formula & symmetry & system & functional & remark & net magnetic moment μ [μ_B/atom] \\
\hline
RbFeO6I & P312 & (11-20) surface, 10.1 Å film & rMS-RPBEl & - & 0.3 \\
WCr2 & - & (001) slab, ~13 Å thick & r2SCAN+SOC & doubtful & 0.5 \\
CoAsO4 (110) & Imma, No. 74 & 4.0 Å thick layer & r²SCAN & - & 0.3 \\
Ru3Rh3Co & R3m & (11-20) surface, 5.3 Å film & PBEsol & - & 0.4 \\
Hf2TaTiO8 & C222, No. 21 & - & HSE06 & - & 0.1 \\
Ni5Al & - & (010) slab, approx. thickness: 11 Å, orientation: {110} (parent cubic basis), substitution: Co for outermost Ni & HSE06 & - & 0.8 \\
W2Mo2Co (010) & Cm, No. 8 & 6.3 Å thick layer & r²SCAN & - & 0.3 \\
CoAgCu2 (11-20) & R3m, No. 160 & 5.2 Å thick layer & r²SCAN & - & 0.5 \\
Ni4Co8Pd3Pt & P3m1 & - & PBEsol & - & 1.1 \\
MnRh3Pt (010) & P2_1/m, No. 11 & 7.6 Å thick layer & PBEsol & not the ground state & 0.6 \\
WFe2Ni (100) & I-4m2, No. 119 & 3.6 Å thick layer & HSEsol & - & 1.3 \\
TaNi2Al & - & (110) slab, ca. 13 Å thick, outermost nickel exchanged for iron & PBEsol & - & 0.1 \\
UOS & P4/nmm, No. 129 & - & OFR2 & - & 0.6 \\
VPd5 (010) & Cmmm, No. 65 & 5.7 Å thick layer & HSE06 & - & 0.2 \\
NiFe & I41/amd & (110) surface, 9.9 Å film & PBEsol & - & 1.7 \\
Fe5Co3 & I4/mmm, No. 139 & - & HISS & - & 2.4 \\
Mn2Fe5Al & I4/mmm, No. 139 & - & PBEsol+SOC & - & 1.2 \\
Mo2IrNiGe2 (001) & P-4m2, No. 115 & 12.6 Å thick layer & PBEsol & - & 0.2 \\
NiPSe3 & R-3, No. 148 & 2D sheet, layer count 2 & HSE06+D3 & not the ground state & 0.4 \\
MnNi2Zn & I4/mmm, No. 139 & - & HSE12s & doubtful: the run may have ended in a false, metastable or unconverged electronic or spin state & 1.3 \\
Rh2NiAl (110) & Fm-3m, No. 225 & 8.3 Å thick layer & LDA & - & 0.3 \\
RhCoZnAl & F-43m & (110) surface, 4.1 Å film & HSE12s & - & 0.5 \\
CoV (110) & Pm-3m, No. 221 & 8.1 Å thick layer & N12 & - & 0.5 \\
SrCo2Sb2 (101) & I4/mmm, No. 139 & 12.0 Å thick layer & PBEsol & - & 0.2 \\